Simulation summary

compound & case & theory & remark & result \\
\hline
a-HfO$_{2}$ & reaction Hf-O + NH3 → Hf-NH2 + H-O of one molecule with one Hf-O bond, at one 2.25 Å bond picked as typical, with the attacked Hf bonded to 6 O, and the leaving O to 3 Hf at angles of 106° and 140° to the bond & rev-vdW-DF2 on r2SCAN+rVV10 geometries & barely checked against measurements; a learned potential made the glass; other bonds change too; probably about 0.2 eV too low, to judge by coupled cluster on molecules; the search is unsure in glasses with a metal; includes the molecule's move from another atom, where it may react more easily; the attacked bond doesn't fully break & activation barrier ΔE‡ referenced to the molecule's most stable precursor state at the bond 1.71 eV \\
a-SiO$_{2}$ with a surface OH coverage of 4.1 per nm² & reaction O-H* + SiH3(NSi2H6) → O-SiH3* + disilazane, 1.45 nm² cell & optB88-vdW//r2SCAN+rVV10 & r2SCAN+rVV10 missed its lab check on barriers; one patch of a glass that a learned potential made; the slab has a lower form & activation barrier from the adsorbed state 0.63 eV; transition-state level, with the zero of energy at the separated reactants -0.32 eV \\
Si$_{0.5}$Ge$_{0.5}$(100)-(2×1) slab with every dimer atom bonded to a single H & etch step (*Ge)(*GeH)(*Si)SiH + H2O(g) + H2O(g) → (*Ge)(*GeH)(*Si)Si(OH) + H2(g) + H2O(g) (H2O replacing H, with a second H2O as the proton's relay), at a site where one Si atom starts bonded to H at 1.49, Si at 2.36, Ge at 2.40, Ge at 2.45 Å, 1.22 nm² cell & ωB97M-V//r2SCAN+rVV10 & r2SCAN+rVV10 missed its lab check on barriers; one random arrangement of the alloy & activation energy from the adsorbed state 1.46 eV; relative energy of the transition state, with the separated reactants as zero 0.78 eV; backward barrier from the adsorbed product state 1.86 eV; overall activation barrier including product desorption (maximum energy increase from any state to a subsequent one) 1.46 eV \\
a-Ta$_{2}$O$_{5}$ with a surface OH coverage of 4.7 per nm² & reaction MoCl5 → MoCl4* + Cl* at a full inhibitor layer of aniline (bound by aniline + OH* → C6H6N* + H2O; 3.9 per nm²), 1.27 nm² cell & r2SCAN+rVV10 & not checked against measurements; from a constrained structure, not a true saddle; its electronic state is in doubt; one patch of a glass that a learned potential made; the adsorbed precursor is ionized, so this holds only at about one per cell; the constraint may raise the top; the slab has a lower form & activation barrier from the adsorbed state 2.11 eV \\
otherwise H-saturated Si(001)-2×1 with in-plane strain ε∥ = +3.0% & reaction Cl* + H* → HCl(g) (recombinative desorption; both atoms leave one Si atom) with both atoms from the first of two neighbouring top atoms that aren't dimerised (SiH-Cl and SiH-H), 2.51 nm² cell & rev-vdW-DF2//r2SCAN+rVV10 & r2SCAN+rVV10 missed its lab check on barriers & E$_{a}$ 2.49 eV; backward barrier from the adsorbed products 0.45 eV \\
β-phase Si$_{3}$N$_{4}$(0001) with mixed surface termination, 6.0 NH$_{2}$ plus 6.0 NH per nm² & etch step (*N)2SiF2 + NH3(g) → (*N)SiF2(NH2) + *NH (NH3 breaking the Si-N back bond; once the site has reacted with 1 HF; the site also has a dative bond to *NH2), 1.50 nm² cell & ωB97M-V//r2SCAN+rVV10 & r2SCAN+rVV10 missed its lab check on barriers & activation energy from the adsorbed state 1.58 eV; relative energy of the transition state, with the separated reactants as zero 1.16 eV \\
fluorinated β-Ga$_{2}$O$_{3}$(010), θ(F) = 11.6 nm⁻² & ligand transfer F* + SiCl4 → Cl* + SiFCl3, which hands Cl to a top Ga atom (originally bonded to 3 F and 2 O), 1.37 nm² cell & r2SCAN+rVV10 & this method missed its lab check on barriers; the surface is metastable, as it has a lower form & activation energy from the adsorbed state 0.41 eV; relative energy of the transition state, with the separated reactants as zero -0.37 eV; backward barrier from the adsorbed product state 0.50 eV \\
clean Ge(001)-2×1 at an in-plane strain of −1.5% & reaction SiH2Cl2(g) → SiH2Cl* + Cl* (dissociative adsorption; the two halves go to facing atoms of two dimer rows) at whichever two nearby dimer atoms give the lowest path (bare Ge and bare Ge), 2.48 nm² cell & r2SCAN+rVV10 & this method missed its lab check on barriers; no saddle was found; the barrier from the intact adsorbed state is unknown & activation barrier relative to the start of the reaction pathway 0.00 eV \\